DFT results

Compound & Space group & Case & Method & Remark & Result \\
\hline
Cu₂FeZn₄ & I4/mmm, no. 139 & - & optB86b-vdW & - & density of states within about 0.2 eV of the Fermi level 0.618 states/eV per atom; spin polarisation near the Fermi level -39.75 %; largest spin moment on one atom 2.133 μB \\
Mo₂PtW & Ama2, no. 40 & constrained to the TiMo₂Pt lattice & LDA (VWN) & - & density of states within about 0.2 eV of the Fermi level 0.938 states/eV per atom \\
MoRh₃Ru₃W & Amm2, no. 38 & - & HISS & - & density of states within about 0.2 eV of the Fermi level 0.343 states/eV per atom \\
AlAuCu & P3m1, no. 156 & constrained to the AuCuZn lattice & DFT-r2SCAN & - & density of states within about 0.2 eV of the Fermi level 0.229 states/eV per atom; mean Fermi velocity 10.78 10⁵ m/s; Drude plasma energy (mean over directions) 7.603 eV; Drude plasma energy (in the basal plane) 8.018 eV; Drude plasma energy (along c) 6.698 eV; resistivity times mean free path, ρλ (mean over directions) 10.20 10⁻¹⁶ Ω m² \\
CSiZr₂ & Pmc2₁, no. 26 & - & DFT-HSE06 & - & density of states within about 0.2 eV of the Fermi level 0.179 states/eV per atom \\
NTiW & Imma, no. 74 & - & BEEF-vdW & - & density of states within about 0.2 eV of the Fermi level 0.526 states/eV per atom \\
LiO₈ & Cm, no. 8 & - & BEEF-vdW & - & density of states within about 0.2 eV of the Fermi level 0.406 states/eV per atom \\
CuGa₅Hf & P4/mmm, no. 123 & - & DFT (LDA) & - & density of states within about 0.2 eV of the Fermi level 0.333 states/eV per atom \\
LaIrSi3 & I4mm & - & OFR2 & - & density of states within about 0.2 eV of the Fermi level 0.322 states/eV per atom \\
Ge₃Pt₂Zr & Pm, no. 6 & - & HSE03 & - & density of states within about 0.2 eV of the Fermi level 0.443 states/eV per atom \\
WC-type NbN & P-6m2 & +2.4% shear strain between [11-20] and [0001] & DFT-r2SCAN & - & density of states within about 0.2 eV of the Fermi level 0.091 states/eV per atom; energy relative to the unstrained cell 4.415 meV/atom; shear stress 5.422 GPa \\
CoNiZn2 & P4/mmm & - & DFT (LDA) & - & density of states within about 0.2 eV of the Fermi level 0.611 states/eV per atom; mean Fermi velocity 3.034 10⁵ m/s \\
AuHf₂V & P4/mmm, no. 123 & constrained to the Ti₂VAu lattice & WC & - & density of states within about 0.2 eV of the Fermi level 0.911 states/eV per atom; mean Fermi velocity 3.724 10⁵ m/s \\
AgAuPt₂ & P2/m, no. 10 & (001) plane strained biaxially by -1% & DFT-r2SCAN & - & density of states within about 0.2 eV of the Fermi level 0.418 states/eV per atom; mean Fermi velocity 7.364 10⁵ m/s; energy relative to the unstrained cell 3.455 meV/atom; mean in-plane stress, positive in tension -3.681 GPa \\
ZrRhAuZn & I-4m2 & - & AM05 & doubtful: the average over energy may be far from the value at the Fermi level itself, and can even change the other way & density of states within about 0.2 eV of the Fermi level 0.588 states/eV per atom \\
AlNiP & F-43m, no. 216 & - & DFT-r2SCAN & - & density of states within about 0.2 eV of the Fermi level 0.148 states/eV per atom; Drude plasma energy (mean over directions) 2.638 eV; resistivity times mean free path, ρλ (mean over directions) 37.41 10⁻¹⁶ Ω m² \\
MoNbSi₂ & Imm2, no. 44 & constrained to the NbMoAs₂ lattice & DFT-HSE06 & - & density of states within about 0.2 eV of the Fermi level 0.456 states/eV per atom; mean Fermi velocity 4.019 10⁵ m/s \\
B₂CuTi₂ & Cmmm, no. 65 & - & HSE12s & - & density of states within about 0.2 eV of the Fermi level 0.294 states/eV per atom \\
InSnSb & P3m1 & +1.5% uniaxial strain along [0001], other dimensions held & OFR2 & - & density of states within about 0.2 eV of the Fermi level 0.389 states/eV per atom; mean Fermi velocity 8.796 10⁵ m/s; energy relative to the unstrained cell 2.142 meV/atom; uniaxial stress, positive in tension 0.860 GPa \\
Ti2MoAl5 & Pmm2 & - & DFT-r2SCAN & - & density of states within about 0.2 eV of the Fermi level 0.532 states/eV per atom \\
AlPd₂ & C2/m, no. 12 & - & r²SCAN+SOC & - & density of states within about 0.2 eV of the Fermi level 0.339 states/eV per atom \\
Al₃GeSc₂ & R-3m, no. 166 & - & DFT-r2SCAN & - & density of states within about 0.2 eV of the Fermi level 0.334 states/eV per atom; Drude plasma energy (mean over directions) 3.102 eV; Drude plasma energy (along c) 2.938 eV; resistivity times mean free path, ρλ (mean over directions) 24.43 10⁻¹⁶ Ω m²; resistivity times mean free path, ρλ (in the basal plane) 23.64 10⁻¹⁶ Ω m²; resistivity times mean free path, ρλ (along c) 26.18 10⁻¹⁶ Ω m² \\
Ag₃AuSe₂ & R32, no. 155 & -1% [11-20] uniaxial strain & optB86b-vdW & - & density of states within about 0.2 eV of the Fermi level 0.067 states/eV per atom \\
ordered Hf₀.₇₅Ti₀.₂₅Ir & Imm2, no. 44 & (100) plane strained biaxially by -1% & DFT-PBEsol & - & density of states within about 0.2 eV of the Fermi level 0.708 states/eV per atom; energy relative to the unstrained cell 4.467 meV/atom; mean in-plane stress, positive in tension -4.139 GPa \\
CoCuPd & Imm2, no. 44 & - & DFT-PBEsol & - & density of states within about 0.2 eV of the Fermi level 1.191 states/eV per atom; mean Fermi velocity 2.437 10⁵ m/s; spin polarisation near the Fermi level -75.87 %; largest spin moment on one atom 1.853 μB \\
CaZnGa2Al & I-4m2 & +3% biaxial strain in the (001) plane & DFT-r2SCAN & - & density of states within about 0.2 eV of the Fermi level 0.233 states/eV per atom; mean in-plane stress, positive in tension 3.758 GPa \\
GeIrNb & P-6m2, no. 187 & - & DFT-HSE06 & - & density of states within about 0.2 eV of the Fermi level 0.212 states/eV per atom; mean Fermi velocity 5.411 10⁵ m/s; shear modulus (Hill average) 109.3 GPa; Young's modulus (Hill average) 286.5 GPa; elastic constant C11 439.8 GPa; elastic constant C12 263.9 GPa \\
B19 PtTi & Pmma, no. 51 & shear strain of +3.38% between the [100] and [010] directions & DFT-HSE06 & - & density of states within about 0.2 eV of the Fermi level 0.660 states/eV per atom; mean Fermi velocity 4.395 10⁵ m/s; energy relative to the unstrained cell 4.092 meV/atom; shear stress 2.522 GPa \\
Cu₄Si & I-42m, no. 121 & - & DFT-PBEsol & - & density of states within about 0.2 eV of the Fermi level 0.165 states/eV per atom; elastic constant C11 126.7 GPa; elastic constant C12 138.9 GPa; elastic constant C13 129.3 GPa; elastic constant C33 178.5 GPa; elastic constant C44 31.06 GPa \\
FeSbV & P6₃/mmc, no. 194 & - & DFT-r2SCAN & - & density of states within about 0.2 eV of the Fermi level 1.210 states/eV per atom \\
CuGeHf₄N₂ & P-6m2, no. 187 & - & DFT-r2SCAN & - & density of states within about 0.2 eV of the Fermi level 0.306 states/eV per atom \\
CMn₂ & Pnnm, no. 58 & - & DFT-PBEsol & - & density of states within about 0.2 eV of the Fermi level 1.230 states/eV per atom; spin polarisation near the Fermi level 40.86 %; largest spin moment on one atom 1.375 μB \\